With r2SCAN, we obtain for La2Ni3AgAs4 (space group P-4m2) a ⟨q_Bader⟩(La) of 1.59 e, a ⟨q_Bader⟩(Ni) of -0.11 e, a ⟨q_Bader⟩(Ag) of -0.11 e and a ⟨q_Bader⟩(As) of -0.69 e.
With r2SCAN, we obtain for Sc6NbAl5 (space group Immm) a ⟨q_Bader⟩(Sc) of 1.31 e, a ⟨q_Bader⟩(Nb) of -1.08 e and a ⟨q_Bader⟩(Al) of -1.36 e.
Calculations on Ba8PdPt4 (space group Cm) with r2SCAN yield a ⟨q_Bader⟩(Ba) of 1.02 e, a ⟨q_Bader⟩(Pd) of -1.17 e and a ⟨q_Bader⟩(Pt) of -1.76 e.
Calculations on Ag3Zn3Al2 (space group C2/m) with r2SCAN yield a ⟨q_Bader⟩(Ag) of -0.66 e, a ⟨q_Bader⟩(Zn) of -0.01 e and a ⟨q_Bader⟩(Al) of 1.01 e.
With r²SCAN+U, we obtain for Cs2UIBr5 (space group I4mm) a ⟨q_Bader⟩(Cs) of 0.88 e, a ⟨q_Bader⟩(U) of 2.20 e, a ⟨q_Bader⟩(I) of -0.62 e and a ⟨q_Bader⟩(Br) of -0.67 e.
With r2SCAN, we obtain for Y6As3PS2 (space group C2/m) a ⟨q_Bader⟩(Y) of 1.81 e, a ⟨q_Bader⟩(As) of -1.90 e, a ⟨q_Bader⟩(P) of -1.99 e and a ⟨q_Bader⟩(S) of -1.58 e.
Calculations on Ba2Ag3InAl4 (space group P-4m2) with r2SCAN yield a ⟨q_Bader⟩(Ba) of 1.22 e, a ⟨q_Bader⟩(Ag) of -1.35 e, a ⟨q_Bader⟩(In) of -0.68 e and a ⟨q_Bader⟩(Al) of 0.58 e.
With r2SCAN, we obtain for HfTi6Sn4 (space group R-3m) a ⟨q_Bader⟩(Hf) of 1.32 e, a ⟨q_Bader⟩(Ti) of 0.84 e and a ⟨q_Bader⟩(Sn) of -1.59 e.
With r²SCAN+rVV10, we obtain for PaOCl (space group C2/m) a ⟨q_Bader⟩(Pa) of 2.13 e, a ⟨q_Bader⟩(O) of -1.39 e and a ⟨q_Bader⟩(Cl) of -0.72 e.
With r2SCAN, we obtain for BaSrCuGe3 (space group Fmmm) a ⟨q_Bader⟩(Ba) of 1.24 e, a ⟨q_Bader⟩(Sr) of 1.39 e, a ⟨q_Bader⟩(Cu) of -0.31 e and a ⟨q_Bader⟩(Ge) of -0.77 e.
Calculations on CaGa2S4 (space group P21/c) with r2SCAN yield a ⟨q_Bader⟩(Ca) of 1.58 e, a ⟨q_Bader⟩(Ga) of 1.33 e and a ⟨q_Bader⟩(S) of -1.06 e.
With r2SCAN, we obtain for Y3Ir2Ga (space group P4/mmm) a ⟨q_Bader⟩(Y) of 1.64 e, a ⟨q_Bader⟩(Ir) of -1.87 e and a ⟨q_Bader⟩(Ga) of -1.20 e.